DFT results

According to r2SCAN-D4/SMD//B3LYP-D4, Si–O scission in Si(OH)₃-OH by H₂PO₄⁻(aq) (with 3 extra explicit water molecules and 1 M etchant, via an associative route) (remark: this method missed its lab check) has a G_rel of the reactant complex (RC) at 25 °C, with the infinitely separated reactants set to zero of 1.6 kJ/mol, a free energy of TS1 (Si–O formation with H transfer) relative to the isolated reactants at 25 °C of 50.2 kJ/mol, a relative Gibbs energy of the intermediate adduct (25 °C, separated reactants taken as zero) of 42.0 kJ/mol, a free energy of the second transition state (Si–O bond breaking) relative to the isolated reactants at 25 °C of 49.4 kJ/mol and a Gibbs free energy of the product complex relative to the separated reactants at 25 °C of -4.3 kJ/mol.
At the binary-encounter-Bethe (BEB) theory on Hartree-Fock orbitals with an ωB97M-V threshold level, gaseous pyrazine shows a peak electron-impact TICS of 10.9 Å².
At the HSE06 ΔSCF on r2SCAN+rVV10 geometries level, an Al atom (bonded to 3 Cl, and to N of the surface) of intact adsorbed AlCl3 on β-Si₃N₄(0001) surface with 6.0 NH₂ and 6.0 NH groups per nm² (at a coverage of 0.67/nm²) (remark: not checked against measurements) shows an Al 2p3/2 binding energy shift relative to Al bonded to 3 Cl in gas-phase AlCl₃ of -3.77 eV.
At the optB88-vdW//rev-vdW-DF2 level, the reaction Mo(NH3)Cl* → Mo(NH3)* + Cl* on Mo/N-terminated β-Mo2N(001) (remark: this method puts whole depositions too far uphill) shows a reaction energy for separately adsorbed reactants and products of 0.21 eV.
According to r2SCAN-D4/SMD//B3LYP-D4, the rupture of the Si–N linkage of SiF₃–NHSiH₃ (a molecular model of silicon nitride) on reaction with the F⁻ ion in water (1 further explicit water, etchant at 1 mol/L, associative path) (remark: this method missed its lab check; another path, with a much lower barrier, may be taken instead; with so few waters the separated reactants lie too high, so the etchant seems too reactive; ωB97M-V's Si-N barriers are far below those from measured etch rates) has a ΔG‡ at 25 °C (maximum rise in G from the reactants or any prior minimum) of 59.6 kJ/mol and a log10 of the Eyring rate constant per bond (s⁻¹) at 25 °C and 1 M etchant of 2.4.
According to ωB97M-V with measured sublimation enthalpies and rev-vdW-DF2's formation energy of the solid, the reaction Rh(acac)(CO)2(g) + 2 Al(CH3)2Cl(g) → RhAl(s) + Al(CH3)Cl2(g) + CH3CCC(CH3)O(g) + C2H2(g) + 3 CO(g) + 4 H2(g) (acac: acetylacetonate) (remark: this method missed its lab check) has a reaction enthalpy ΔH at T = 298 K of 4.61 eV.
According to transition-state theory on rev-vdW-DF2//r2SCAN+rVV10, the reaction [C4H9S]* + Ru(EtCp)2 → EtCp* + [C4H9S]Ru(EtCp) (Ru(EtCp)2 = bis(ethylcyclopentadienyl)ruthenium) at a full inhibitor layer of butanethiol (bound by BuSH → C4H9S* + ½ H2; 5.9 per nm²) on clean (110) facet of Mo (supercell area 1.54 nm², p_gas = 10 Pa) (remark: not checked against measurements; a structure isn't fully relaxed; an inhibitor lifts off the surface, over an unknown barrier; from a constrained structure, not a true saddle; the final products' energy is unknown; with estimated vibrations) has a log₁₀ of the net reaction rate per surface site (s⁻¹) at 150 °C, side reactions ignored of -103.6, a log₁₀ of the net reaction rate per surface site (s⁻¹) at 250 °C, side reactions ignored of -84.1 and a log₁₀ of the net reaction rate per surface site (s⁻¹) at 350 °C, side reactions ignored of -70.8.
According to transition-state theory on optB88-vdW//r2SCAN+rVV10, dicarbonyl(cyclopentadienyl)cobalt adsorbed on a-Al₂O₃ with an OH site density of 7.2 sites/nm² (cell footprint 1.11 nm²) (remark: not checked against measurements; includes a surface proton's move; one patch of a glass that a learned potential made; the slab has a lower form) has an activation energy for molecular desorption from the Arrhenius equation at 250 °C of 0.84 eV, a log10 of the rate coefficient for molecular desorption in s⁻¹ at 150 °C of 8.0, a log10 of the rate coefficient for molecular desorption in s⁻¹ at 250 °C of 9.9, a log10 of the rate coefficient for molecular desorption in s⁻¹ at 350 °C of 11.2 and a log10 of the rate coefficient for molecular desorption in s⁻¹ at 450 °C of 12.1.